First-principles data

Calculations on Se(O) in B1 ZnO (1 in 27) with DFT (LDA) (remark: doubtful: it includes the strain energy of another functional's geometry) yield a substitution energy of 4.51 eV.